{"compound": "monoclinic KAgCl3", "space_group": "C2/c", "system": "neutral chlorine vacancy (2-fold site), cell size N_atoms = 30", "method": "PBE0-1/3", "remark": "doubtful: the moment doesn't fit the electron count, so bands are partly filled on this k-mesh", "computed widest gap near the Fermi level [eV]": 2.714, "computed gap between filled and empty levels [eV]": 0.000, "net spin moment of the cell [μB]": 2.001, "largest spin moment on one atom [μB]": 0.264}